First-principles data

formula & symmetry & case & functional & E(ε) − E(0) [meV per atom] & uniaxial stress (+ tensile, − compressive) [GPa] \\
\hline
monoclinic Rb₂AuCuSe₂ & C2/m & under uniaxial strain of +1% in the [001] direction & DFT (PBEsol) & 0.414 & 0.389 \\